## the sublimation 1/3 Cu3(C5ClF6N2)3(s) → CuC5ClF6N2(g) (C5ClF6N2 has SMILES FC(F)(F)c1n[n-]c(C(F)(F)F)c1Cl), molecular crystal, space group P-1, 2 formula units per primitive cell, an ordered model of a disordered crystal
r2SCAN-D4//rev-vdW-DF2 results
remark: the same calculation in rev-vdW-DF2 missed its lab check on differences between like compounds
vibrationless sublimation energy Δ_subE at 0 K: 318.4 kJ/mol
subl. enthalpy (298 K, ΔE_static − 2RT approximation): 313.5 kJ/mol

## cubic indium(III) oxide, S dopant on an O site, net spin 0 μB at charge +4 and 1 μB at charge +3, in a metastable form at charge +4
HISS results
remark: the same atoms are lower as another defect; a lower electronic state was found; one charge is never the lowest (negative U); one vibration describes it poorly; from an extrapolated curve; such barriers missed their lab check, and real ones can be far lower
classical electron-capture energy barrier from the crossing of the configuration-coordinate curves, initial charge +4: 0.15 eV
Marcus activation energy for electron capture by the defect in charge state +4: 0.02 eV

## one Mo atom on free-standing pristine graphene, at 6% biaxial tension, at the transition state for passing through
r2SCAN+rVV10 results
atom-to-midplane distance of the sheet: 0.04 Å
Bader partial charge of molybdenum: 1.50 e
Hirshfeld moment on Mo: 1.26 Bohr magnetons
net magnetic moment (spin): 2 Bohr magnetons
shortest Mo-C distance: 1.99 Å
deformation energy of the sheet: 10.39 eV

## the reaction Al(N(CH3)2)2* → Al(N(CH3)2)* + N(CH3)2* on Al-terminated θ-CuAl2(001)
harmonic transition-state theory on rev-vdW-DF2 results
remark: this method missed its lab check on barriers; the surface itself rearranges
log10 of the rate constant of the forward reaction in s⁻¹ at 200 °C: 5.5
log10 of the rate constant of the forward reaction in s⁻¹ at 300 °C: 6.9
log10 of the rate constant of the forward reaction in s⁻¹ at 400 °C: 7.8
log10 of the site-normalized backward rate constant in s⁻¹ at unit coverages, 300 °C: 8.6

## amorphous Si3N4 surface with 4.3 NH2 nm⁻² and 4.3 NH nm⁻², tetrakis(dimethylamido)hafnium adsorbed on a full inhibitor layer of acetic acid (bound by AcOH + NH2* → C2H3O2* + NH3; 4.3 per nm²), less one molecule per cell,, 1.16 nm² cell
transition-state theory on r2SCAN+rVV10 results
remark: not checked against measurements; one patch of a glass that a learned potential made; the slab has a lower form; with estimated vibrations
Arrhenius E_a for molecular desorption at 250 °C: 1.11 eV
log10 A (s⁻¹), molecular desorption, 250 °C: 21.8
log10 of the rate constant for non-dissociative desorption in s⁻¹ at 150 °C: 8.6
log10 of the rate constant for non-dissociative desorption in s⁻¹ at 250 °C: 11.1
log10 of the rate constant for non-dissociative desorption in s⁻¹ at 350 °C: 12.9

## W at the Σ5 [001] symmetric tilt grain boundary with (210) boundary plane in fcc Cu, substituting for Cu, 1.17 solute atoms per nm²
r2SCAN results
minimum W-Cu distance: 2.62 Å
Bader charge of the W solute: 0.62 e
additional expansion perpendicular to the boundary plane vs. the clean boundary: 0.05 Å

## amorphous multicomponent oxide with In, Ga and Zn cations in a mole ratio of 2:1:3, O atom (neighbours Zn at 2.06 Å (which has 4 O), In at 2.20 Å (5 O), In at 2.24 Å (5 O), In at 2.53 Å (6 O), In at 2.54 Å (6 O); 2.89 Å from the defect) at an O vacancy holding one H (charge 0; as H on metal; the missing O was bonded to 2 In, 1 Ga and 1 Zn; nearest metals In at 1.7 Å, In at 1.8 Å, Ga at 2.5 Å, Zn at 2.6 Å and Zn at 3.2 Å)
LAK on r2SCAN geometries results
remark: a learned potential made the glass; this form is never the stable one in HSE06
local s spin magnetization inside the PAW sphere: 0.004 electrons
p contribution to the atom's net spin in its projector augmented-wave (PAW) sphere: 0.053 electrons

## one Ir atom on free-standing monolayer 1H-WSe2 with one W vacancy, where it lands from above
r2SCAN+rVV10 results
Bader partial charge of iridium: 0.07 e
Hirshfeld moment on Ir: 0.12 Bohr magnetons
net magnetic moment (spin): 3 Bohr magnetons
shortest Ir-Se distance: 2.29 Å

## polar o-HfO2 with 12.5% of the cations replaced by Sc and 3.12% of the O sites left vacant as compensation, stress-free, one quasi-random Hf28Sc4O62 cell, uniform polarization reversal through the tetragonal structure
r2SCAN results
remark: the same calculation in r2SCAN+rVV10 missed its lab check; real films switch at far lower fields
intrinsic coercive field from max. dE/dP along the path, forward switching: 13.5 MV/cm
backward-switching intrinsic E_c, from the steepest gradient of the energy–polarization path: 9.1 MV/cm

## freestanding 6-cation-layer (001) slab cleaved from bulk C2/m β-Ga2O3, indexed on a 12.2 × 3.0 × 5.8 Å cell, 2×1 cell, with 2 × (O replaced by NH) on each face per 37 Å² cell
r2SCAN+rVV10 results
remark: not checked against measurements
average bond length in cation layer 1 from the surface (averaged over both surfaces): 1.896 Å
average bond length in cation layer 2 from the surface (averaged over both surfaces): 1.910 Å
average bond length in cation layer 3 from the surface (averaged over both surfaces): 1.933 Å

## Ce-alloyed polar Pca2₁ HfO2 with Ce on 6.25% of cation sites, (001) film at -1% biaxial strain, one quasi-random Hf30Ce2O64 cell
r2SCAN+rVV10 results
ECN of Ce: 6.7
mean interatomic distance from Ce to its bonded neighbors: 2.252 Å
ECN of Hf: 6.8
mean interatomic distance from Hf to its bonded neighbors: 2.126 Å
ECN of O: 3.4
mean interatomic distance from O to its bonded neighbors: 2.130 Å

## aqueous conversion of [Mn(NH3)(OH)(H2O)4]²⁺ (octahedral, quintet) to [Mn(NH3)(OH)(H2O)3]²⁺ (square pyramidal, quintet), balanced by liquid water
r2SCAN-D4/SMD//B3LYP-D4 with no outer waters results
remark: not checked against measurements
standard free energy change ΔG° at 25 °C: 20.9 kJ/mol

## the aqueous reaction H2O2 + Sn(OH)3(OGa(OH)2(H2O)) → Sn(OH)3(OOH) + Ga(OH)3(H2O), undissociated molecules at 1 mol/L in pure water, no explicit solvent
PBE0-D3(BJ)/SMD//B3LYP-D4 results
remark: checked against only a few measurements
change in Gibbs energy on reaction at 25 °C: 21.0 kJ/mol

## clean (0001) face of Al2O3 in the alpha phase, surface O atom (bonded to 3 Al, and to In of the adsorbate; 0.2 Å below the adsorbate-free surface's top heavy atom; one of 3 alike) beside reacted InMe3 (split into CH3In (on O) and 2 × CH3 (on Al)), coverage 0.73 per nm²
HSE06 ΔSCF on r2SCAN+rVV10 geometries results
remark: its lab check passed, but had no case like this; other products may be lower
O 1s core-electron binding energy (CEBE) from the adsorbate-free substrate's vacuum level on a scale anchored to one measured line: 535.78 eV
O 1s CLS relative to the substrate component: 0.54 eV

## tetragonal molybdenum disilicide (I4/mmm), C11b structure, in tension along [100], other stresses relaxed
r2SCAN results
remark: past the first instability in r2SCAN
minimum acoustic wave modulus ρv_min² (15% strain in tension): 67.7 GPa

## gaseous SiMe(OEt)3⁺, doublet, cation of: triethoxy(methyl)silane
ωB97X-D3(BJ) results
vibrational zero-point energy: 6.774 eV

## N dopant at the O site of amorphous In-Zn-O with cation ratio In:Zn = 1:2, at an O site originally bonded to Zn at 1.95 Å, Zn at 2.03 Å, In at 2.12 Å, In at 2.51 Å
HSE06 results
remark: a learned potential made the glass; not checked against measurements, and a related check on crystals missed; a single hole may be bound too weakly; one site in one model
trap depth E_c − E_t (0/−1): 0.41 eV
trap level E_t − E_v (0/−1): 1.83 eV

## gaseous Rh(EtCp)(CO)2⁻, doublet, anion of: dicarbonyl(ethylcyclopentadienyl)rhodium
ωB97X-D3(BJ) results
vibrational zero-point energy: 4.171 eV

## cubic molybdenum (Im-3m), freestanding 1.12-nm-thick (110)-oriented thin film, 5 atomic layers, with 7.1 N atoms/nm² adsorbed in an ordered layer on the top face, 300 K, current along [001]
r2SCAN results
remark: not checked against measurements
width-normalised Sharvin conductance G_Sh/W: 11.7 G₀/nm
Sharvin conductance per unit cross section G_Sh/A: 0.812 ×10¹⁵ S/m²
per-area ballistic conductance ratio (G/A)/(G/A)_bulk: 0.660
conductivity normalised by its bulk value at the same constant τ: 0.473
ballistic conductance ratio G/G_clean (same crystallographic direction): 0.597

## H-terminated Ge(100)-(2×1) (one H per dimer atom), C atom (in C2H6N; bonded to 3 H and N; one of 2 alike) of the adsorbed product of the step Ge-H* + SiMe3(NMe2) → Ge-NMe2* + SiHMe3, coverage 0.78 per nm²
HSE06 ΔSCF on r2SCAN+rVV10 geometries results
remark: the product may have lower forms
C 1s core-electron binding energy (CEBE) from the adsorbate-free substrate's vacuum level on a scale anchored to one measured line: 289.92 eV

## gas-phase reaction Ti(NMe2)3(OtBu) → Ti(NMe2)2(OtBu) + NMe2
a collision-limit estimate on PBE0-D3(BJ) results
remark: not checked against measurements
common logarithm of an upper bound on the high-pressure-limit rate constant in s⁻¹ at 200 °C: -13.7
common logarithm of an upper bound on the high-pressure-limit rate constant in s⁻¹ at 300 °C: -7.8
common logarithm of an upper bound on the high-pressure-limit rate constant in s⁻¹ at 400 °C: -3.7

## wurtzite GaN with 25% Nd on the cation sublattice, stress-free, one quasi-random Ga36Nd12N48 cell
LDA results
remark: the same calculation in r2SCAN+rVV10 missed its lab check
high-frequency dielectric constant perpendicular to the c axis: 6.86
out-of-plane optical dielectric constant (parallel to c): 6.87

## gas-phase reaction TiCp2Cl2 + NH3 → TiCpCl2(NH2) + CpH
ωB97M(2)//PBE0-D3(BJ) results
remark: not checked against measurements; the barrier from the reactants' complex may be much higher
enthalpy of activation at 298 K (one step, relative to separated reactants): 147.7 kJ/mol

## Si4O5N2 on Si(001), Si dangling bond (backed by three Si, a model of the Pb1 centre) near the interface, 1.0 Å into the Si from interface 2, total charge 0, reaction: among the atoms of Si-F + H2O, a step that breaks Si-F and Si-O and forms Si-O and Si-F
RPBE results
remark: one path at one site in one model; not checked against measurements
reaction energy: 0.83 eV

## solid C8H28N8Si (SMILES CN(C)N[Si](NN(C)C)(NN(C)C)NN(C)C), molecular crystal, space group P2/c, 4 formula units per primitive cell
rev-vdW-DF2 results
remark: this method missed its lab check on differences between like compounds; this functional's sublimation energies depend on the pseudopotentials
vibrationless sublimation energy Δ_subE at 0 K: 123.8 kJ/mol
subl. enthalpy (298 K, ΔE_static − 2RT approximation): 118.9 kJ/mol
ΔE (crystal → unrelaxed gas-phase molecules): 127.9 kJ/mol
molecular relaxation energy (gas-phase minimum minus isolated molecule at its crystal geometry): -4.1 kJ/mol

## gaseous IrCl(CO), name: carbonylchloroiridium
binary-encounter-Bethe (BEB) theory on Hartree-Fock orbitals with an ωB97M-V threshold results
remark: not checked against measurements; Hartree-Fock's electronic state may differ from DFT's
Maxwellian electron-impact ionization rate coefficient at T_e = 2 eV: 2.7e-16 m³/s
Maxwellian electron-impact ionization rate coefficient at T_e = 3 eV: 2.3e-15 m³/s
Maxwellian electron-impact ionization rate coefficient at T_e = 5 eV: 1.5e-14 m³/s
Maxwellian electron-impact ionization rate coefficient at T_e = 10 eV: 7.7e-14 m³/s

## Ba-substituted perovskite SrTiO3 (7 Ba on Sr sites per 8 formula units), one quasi-random cell, stress-free, space group R3m, pseudocubic axes a ≤ b ≤ c, single domain at 0 K and fixed strain
LDA results
remark: the same calculation in r2SCAN+rVV10 missed its lab check; the cell is polar, so this may be a frozen ferroelectric's response; omits the quantum motion that keeps real SrTiO3 non-polar
lowest principal value of the static dielectric constant κ: 66.4
intermediate principal value of the static permittivity tensor: 134
maximum principal static relative permittivity: 134

## atomic hydrogen adsorbed on the clean (110) facet of W, coverage 0.88 per nm²
r2SCAN+rVV10 results
remark: this method missed its lab check
E_slab+ads − E_slab − E_ads,free: -3.22 eV
binding energy relative to ½ H2 (negative = more stable than ½ H2): -0.88 eV

## EtSH adsorbed on hydroxylated wurtzite ZnO(0001), with 5.6 bridging OH per nm², coverage 0.92 per nm², intact
rev-vdW-DF2//r2SCAN+rVV10 results
remark: not checked against measurements; the slab has an unscreened polarization field; at best metastable, as a reacted form is lower in r2SCAN+rVV10; a bond of the surface opens
E_slab+ads − E_slab − E_ads,free: -0.58 eV

## the gas-phase reaction AlCl2(SMe) → AlCl2 + SMe
CCSD(T)//PBE0-D3(BJ) results
remark: not checked against measurements
ΔH_diss(298 K) of the bond: 366.7 kJ/mol

## hydroxylated (101) face of α-cristobalite SiO2 with 4.9 OH nm⁻² present as single silanols, band of the O-H stretch of weakly hydrogen-bonded OH bonded to Si (the lower in wavenumber of 2 such; one mode per cell) at the reacting site before the step O-MoCl4* + H2O → O-MoCl3(OH)* + HCl (earlier: MoCl5 binds at O-H and loses Cl as HCl), 1.6 nm² cell
rev-vdW-DF2 results
remark: such values missed their lab check in r2SCAN+rVV10
wave number (harmonic): 3485 1/cm

## gaseous nOctSH, name: 1-octanethiol
ωB97X-D3(BJ) results
Hirshfeld fragment charge q(CH3): 0.00 e
least positive Hirshfeld (stockholder) charge carried by any one CH2 group: 0.00 e
highest Hirshfeld charge on any CH2 group: 0.02 e
Hirshfeld fragment charge q(SH): -0.03 e